| Crystal | Functional | Remark | Result |
|---|---|---|---|
| CO/porous h-BN (one molecule, free-standing monolayer, one six-atom ring removed, one H on each of the 6 pore-edge atoms) | r2SCAN+rVV10 | r2SCAN+rVV10 missed its lab check on the few such cases measured | energy relative to the free gas (at the transition state for passing through) 1.30 eV; adsorption energy (in its physisorption well on the way out, negative if bound) -0.128 eV; adsorption energy (in its physisorption well on the way in, negative if bound) -0.123 eV; barrier to pass through the sheet from its deepest physisorption well 1.42 eV |
| one HCl molecule on free-standing nanoporous graphene (one C6 ring removed, 6 pore-edge C atoms replaced by O) | HSE06-D3(BJ) on r2SCAN+rVV10 geometries | r2SCAN+rVV10 missed its lab check on the few such cases measured; partly strain, at r2SCAN+rVV10's lattice constant | energy relative to the free gas (at the transition state for passing through) 0.49 eV; barrier to pass through the sheet from its physisorption well 0.76 eV |
| one Ar atom on free-standing graphene with a six-atom hole (one ring) whose 6 rim atoms each carry one H | r2SCAN+rVV10 | r2SCAN+rVV10 missed its lab check on the few such cases measured | energy relative to the free gas (at the transition state for passing through) 2.18 eV; adsorption energy (in its physisorption well, negative if bound) -0.142 eV; barrier to pass through the sheet from its physisorption well 2.32 eV |
| H$_2$S/SiO$_2$ (single molecule on a pristine free-standing hexagonal bilayer) | RPBE-D3(0) on r2SCAN+rVV10 geometries | r2SCAN+rVV10 missed its lab check on the few such cases measured; partly strain, at r2SCAN+rVV10's lattice constant | energy relative to the free gas (at the transition state for passing through) 2.29 eV; barrier to pass through the sheet from its physisorption well 2.48 eV; barrier from its well within the opening to the highest point of its way through 1.79 eV |
| one He atom on free-standing monolayer h-BN with a six-atom hole (one ring) whose 6 rim atoms each carry one H | RPBE-D3(0) on r2SCAN+rVV10 geometries | r2SCAN+rVV10 missed its lab check on the few such cases measured; partly strain, at r2SCAN+rVV10's lattice constant | energy relative to the free gas (at the transition state for passing through) 0.33 eV; barrier to pass through the sheet from its physisorption well 0.36 eV |
| one Ar atom on free-standing monolayer h-BN with a triangular nine-atom hole (six B and three N) whose 9 rim atoms each carry one H | HSE06-D3(BJ) on r2SCAN+rVV10 geometries | r2SCAN+rVV10 missed its lab check on the few such cases measured; partly strain, at r2SCAN+rVV10's lattice constant | energy relative to the free gas (at the transition state for passing through) 0.114 eV; barrier to pass through the sheet from its physisorption well 0.239 eV |
| one H2 molecule on free-standing monolayer 1H-MoS2 with one Mo vacancy | RPBE-D3(0) on r2SCAN+rVV10 geometries | r2SCAN+rVV10 missed its lab check on the few such cases measured; one such state, which may not be the lowest | energy relative to the free gas (dissociated and chemisorbed) -0.87 eV |
| one He atom on free-standing graphene with a divacancy | HSE06-D3(BJ) on r2SCAN+rVV10 geometries | r2SCAN+rVV10 missed its lab check on the few such cases measured; partly strain, at r2SCAN+rVV10's lattice constant | energy relative to the free gas (at the transition state for passing through) 2.96 eV; barrier to pass through the sheet from its physisorption well 2.98 eV |
| one H2 molecule on free-standing monolayer 1H-WS2 with two S vacancies, one in each face and as close as they can be | rev-vdW-DF2 on r2SCAN+rVV10 geometries | r2SCAN+rVV10 missed its lab check on the few such cases measured; one such state, which may not be the lowest | energy relative to the free gas (dissociated and chemisorbed) -0.27 eV |
| one H2 molecule on free-standing monolayer 1H-WSe2 with two Se vacancies, one in each face and as close as they can be | RPBE-D3(0) on r2SCAN+rVV10 geometries | r2SCAN+rVV10 missed its lab check on the few such cases measured; one such state, which may not be the lowest | energy relative to the free gas (dissociated and chemisorbed) -0.26 eV |
| one Ne atom on free-standing monolayer 1H-WSe2 with two Se vacancies, one in each face and as close as they can be | RPBE-D3(0) on r2SCAN+rVV10 geometries | r2SCAN+rVV10 missed its lab check on the few such cases measured; bonds of the sheet break open; new bonds form within the sheet; partly strain, at r2SCAN+rVV10's lattice constant | energy relative to the free gas (at the transition state for passing through) 5.35 eV; barrier to pass through the sheet from its physisorption well 5.42 eV |
| one Ne atom on free-standing graphene with a six-atom hole (one ring) whose 6 rim atoms each carry one H | r2SCAN+rVV10 | r2SCAN+rVV10 missed its lab check on the few such cases measured | energy relative to the free gas (at the transition state for passing through) 0.72 eV; adsorption energy (in its physisorption well, negative if bound) -0.085 eV; barrier to pass through the sheet from its physisorption well 0.81 eV |